Calculated properties

When an O atom (neighbours Ga at 1.83 Å (which has 4 O), Zn at 1.94 Å (4 O), In at 2.06 Å (4 O); 2.85 Å from the defect) at an O vacancy (charge +1; the missing O was bonded to 1 In, 1 Ga and 1 Zn; nearest metals In at 1.7 Å, Zn at 1.9 Å, Ga at 2.7 Å, Zn at 2.9 Å and Zn at 3.6 Å) in low-density a-InGaZnO4 (ρ = 4.75 g/cm³) is calculated with LAK on r2SCAN geometries (remark: a learned potential made the glass; this form is never the stable one in HSE06), the Ns↑ − Ns↓ in the atom's PAW sphere is 0.005 electrons and the l = 1 projected spin population in the atom's PAW augmentation sphere is 0.044 electrons.